{"formula": "orthorhombic Co5Ni", "sg": "Cmmm", "case": "+1.6% strain along [100], no Poisson relaxation", "xc": "HSEsol", "calculated band-gap energy [eV]": 0.0}
{"formula": "orthorhombic Fe5Cd", "sg": "Cmmm", "xc": "HSE06", "calculated band-gap energy [eV]": 0.0}
{"formula": "orthorhombic PtPdHgIn", "sg": "Pmmm", "case": "at p = 8 GPa", "xc": "WC", "calculated band-gap energy [eV]": 0.0}
{"formula": "Li14MnCuO9", "sg": "P3", "case": "+2% biaxial strain in the (0001) plane", "xc": "r²SCAN", "calculated band-gap energy [eV]": 0.0}
{"formula": "orthorhombic SO2", "sg": "Aea2", "case": "at p = 3 GPa", "xc": "r²SCAN", "calculated band-gap energy [eV]": 2.7}
{"formula": "orthorhombic Hf2SiNi4Ge4", "sg": "Immm", "xc": "HISS", "calculated band-gap energy [eV]": 0.0}
{"formula": "CO2", "sg": "Pbcn", "xc": "HSE06+D3", "calculated band-gap energy [eV]": 8.3}
{"formula": "trigonal Ti6O", "sg": "P-31m", "case": "uniaxial [0001] strain of +1%", "xc": "HSE06", "calculated band-gap energy [eV]": 0.0}